Computed values

isolated slab with 8 metal-atom layers built from bulk P42/nmc ZrO$_2$ in the (100) orientation, 3 adsorbed HF per face per 37 Å² surface unit cell, indices based on a 3.6 × 3.6 × 5.2 Å unit cell by one-shot HSE06 on r2SCAN+rVV10 orbitals and geometries (remark: not checked against measurements; it may have no barrier to the lower form; only metastable) => E$_{surf}$ (mean of both faces, relative to the crystal and free HF at 0 K) -0.80 J/m2, E − E$_{ref}$ (ref.: bulk monoclinic P21/c with isolated HF at 0 K) -136.9 meV per cation
polar o-phase (Pca21) HfO$_2$ (110) film with 10 layers of metal ions and vacuum on both sides, bare slab, polar direction along c by LDA on r2SCAN+rVV10 geometries (remark: not checked against measurements) => E$_{surf}$ (mean of both faces) 1.88 J/m2, total energy relative to the bulk m-phase (P21/c) 475.6 meV per cation, total energy of the corresponding bulk phase relative to the bulk m-phase (P21/c) 48.6 meV per cation, abs. face-to-face vacuum-level offset 0.01 eV
isolated slab with 8 metal-atom layers built from bulk P42/nmc Hf$_{0.5}$Zr$_{0.5}$O$_2$ in the (112) orientation, indexed using lattice parameters 3.6, 3.6 and 5.2 Å, Hf planes alternating with Zr planes, 1 O-to-NH exchange(s) per 37 Å² on each of the two surfaces by HSE06 on r2SCAN+rVV10 geometries (remark: not checked against measurements; it may have no barrier to the lower form; only metastable) => E$_{surf}$ (mean of both faces, relative to the crystal and free NH3 and H2O at 0 K) 1.98 J/m2, excess energy over the bulk monoclinic (P21/c) polymorph and free NH$_3$ and H$_2$O molecules at 0 K 692.4 meV per cation